[RPBE on rescaled rev-vdW-DF2 geometries] subsurface interstitial O under the Mo/Si-terminated tetragonal MoSi2(110) surface, the most weakly bound atom of an adsorbed layer of 5.6 O atoms/nm² (3 per cell), with the others left on the surface, most stable site 2.15 to 4.3 Å deep (remark: the same calculation in rev-vdW-DF2 missed its lab check on pure metals): energy relative to adsorbed O = 3.86 eV